Simulation summary

Calculations on ordered CuIn₀.₅Ga₀.₅O₂ [P3̄m1] with DFT-r2SCAN yield a theoretical smallest direct gap of 1.297 eV.
Calculations on VNbN₂ [Pmm2] ((001)-plane biaxial strain: +1.5%) with DFT-PBEsol yield a volume of 9.8 Å³ per atom.
Calculations on SnHg₃Se₂Te₂ [Pmmm] with PET-MAD-S 1.6 (machine-learned potential) (remark: without LO-TO splitting) yield a highest zone-center phonon frequency of 138 cm⁻¹.
Calculations on bismuth disulfide (BiS₂) [C2/m] with PET-OMAD-S+D3(BJ) (machine-learned potential) yield a volume of 21.7 Å³ per atom.
Calculations on Ni₉PtFe₂ [P4/mmm] with SCAN yield a net magnetic moment of 1.08 μB per atom.
Calculations on In₂YN₃ [C2/c] ((001)-plane biaxial strain: -3%) with DFT-r2SCAN yield a mean electron effective mass of 0.17 electron masses.
Calculations on ordered Sn₀.₅Si₀.₅O₂ [R3̄m] with MACE-MPA-0 (machine-learned potential) yield a volume of 22.9 Å³ per atom.
With DFT-r2SCAN, we obtain for Mn2Co3Ni3 [Pmm2] (+4.5% shear strain between [100] and [001]) a net magnetic moment of 1.71 μB per atom.
With DFT-PBEsol, we obtain for ordered Mg₀.₇₅Zn₀.₂₅O [P4/mmm] (external pressure of 10 GPa) a change in volume of -5.183 %.
Calculations on TaBaO₃ [Pm3̄m] (under biaxial strain of +3% in the (111) plane, other dimensions fixed) with DFT-PBE yield a lowest optical phonon at the zone centre (negative if imaginary) of 89.46 cm⁻¹.
With GW (G0W0 from PBE), we obtain for hexagonal lanthanum oxide a theoretical band gap of 5.77 eV. When La2O3 (P-3m1) is measured, the band gap is 5.5 eV.
Calculations on ordered Ge₀.₅Si₀.₅C [P6̄m2] with rev-vdW-DF2 yield a lattice constant a of 3.168 Å, a lattice constant c of 6.931 Å, a density of 3.438 g/cm³ and a mean distance to the nearest neighbour of 1.829 Å.